formula  case  functional  remark  infrared intensity per cell for polarization perpendicular to the surface [km/mol]
α-quartz SiO2(0001) with 9.7 geminal silanols per nm²  band of the Si-O stretch of OH bonded to Si (the higher in wavenumber of 2 such; one mode per cell), 1.4 nm² cell  r2SCAN+rVV10  not checked against measurements  200
H-passivated Si(111) surface with one H bonded to each top-layer Si  band of the Si-H stretch of SiH bonded to three Si (one mode per cell) at the reacting site before the step Si-H* + HfCl4 → Si-HfCl3* + HCl, 1.2 nm² cell  r2SCAN+rVV10  not checked against measurements; this method's intensities are noisy on Si and Ge, and weak ones by twofold or more  15